DFT results

Q: What does DFT-LDA give for IrPt₂NiSi₂ [R3̄m]?
A: The density of states within about 0.2 eV of the Fermi energy is 0.605 states/eV per atom.

Q: What does PBE+D3(BJ) give for In₂Ga₂SSe₃ [P3m1] (+2% (0001) biaxial strain, out-of-plane dimension fixed)?
A: The energy relative to the unstrained structure is 6.013 meV/atom and the mean in-plane normal stress in the tension-positive convention is 1.768 GPa.

Q: What does DFT (PBEsol) give for NiAlCo [P3m1]?
A: The total magnetic moment per atom is 0.00 μ_B/atom.

Q: What does DFT (PBE) give for ScGaO₃ [R3c] (remark: doubtful)?
A: The harmonic mean of the directional hole effective masses is 1.994 m₀.

Task: estimate the PBE+D3(BJ) result for Mo2S3Se [P3m1] (+3% uniaxial strain along [1-100]).
Answer: lowest zone-center optical phonon frequency (negative if imaginary) 32.15 cm^-1

Task: estimate the DFT (PBEsol) result for LiAuF₆ [R3̄] (-1.6% (0001) biaxial strain).
Answer: energy relative to the unstrained structure 0.495 meV/atom and mean in-plane normal stress in the tension-positive convention -0.423 GPa

Task: estimate the WC result for FeNiB₂ [Pmc2₁] (remark: doubtful).
Answer: density of states within about 0.2 eV of the Fermi energy 0.214 states/eV per atom

Q: What does r2SCAN meta-GGA give for BiTiO3 [R3m]?
A: The formation energy is -2.18 eV/atom.

Task: estimate the revPBE result for ordered Cd₀.₂₅Zn₀.₇₅Te [Cm] (-2.25% (001) biaxial strain).
Answer: harmonic mean of the directional hole effective masses 0.210 m₀

Q: What does DFT (PBEsol) give for TiPbCSn [P3m1]?
A: The total magnetic moment per atom is 0.26 μ_B/atom.

Q: What does DFT (PBEsol) give for Ba₃ZrTi₂O₉ [P3̄m1] (strained +3% in shear between [0001] and [11̄00]) (remark: doubtful)?
A: The harmonic mean of the directional hole effective masses is 1.177 m₀.

Task: estimate the DFT (PBE) result for Y₃TaO₇ [Cmcm] (-2% (001) biaxial strain).
Answer: harmonic mean of the directional hole effective masses 1.764 m₀, energy relative to the unstrained structure 10.07 meV/atom and mean in-plane normal stress in the tension-positive convention -5.896 GPa

Task: estimate the DFT (PBE) result for TaHfN2 [Imm2].
Answer: formation energy -1.23 eV/atom

Task: estimate the PET-OMat-S (machine-learned potential) result for Ni₂GaAs [Pmc2₁].
Answer: average volume per atom 13.8 Å^3/atom

Task: estimate the optB88-vdW result for SrC₂N₂Te₂ [C2/c] (remark: doubtful: it includes the strain energy of another functional's geometry).
Answer: formation energy -0.25 eV/atom

Task: estimate the PET-OMat-S (machine-learned potential) result for Ga₂AlN₃ [P3m1] (pressurized to 12 GPa).
Answer: average volume per atom 10.7 Å^3/atom